PET-OMAD-S (machine-learned potential) predicts that orthorhombic CaRuZn [Imma] has a bulk modulus of 100 GPa.